adsorbed Mo monomer on Cu(110) stretched biaxially by 1.5% by transition-state theory on PBEsol with r2SCAN+rVV10's prefactor (remark: not checked against measurements; the adatom is metastable, as it's lower once it enters or rearranges the surface; the prefactor is assumed, and may be tenfold off) → rate per path of the adatom exchange mechanism with a surface-layer atom at 25 °C 1.1e+09 s⁻¹, rate per path of the adatom exchange mechanism with a surface-layer atom at 100 °C 4.8e+09 s⁻¹, rate per path of the adatom exchange mechanism with a surface-layer atom at 250 °C 2.5e+10 s⁻¹, rate per path of the adatom exchange mechanism with a surface-layer atom at 400 °C 6.3e+10 s⁻¹